Simulation summary

| formula | space group | functional | incompressibility [GPa] |
|---|---|---|---|
| monoclinic Na$_{6}$CdSn$_{2}$ | C2/m, #12 | MACE-MPA-0 (machine-learned potential) | 17 |